Simulation summary

Task: estimate the r2SCAN result for the (101) surface of Sc4TiN5 [I4/mmm] (ending in Sc over N, Sc, N, Sc, N and Sc).
Answer: work function 3.21 eV